Calculated properties

compound & symmetry & functional & work function φ [eV] \\
\hline
VHfGe(001) slab & I4/mmm & r²SCAN & 3.14 \\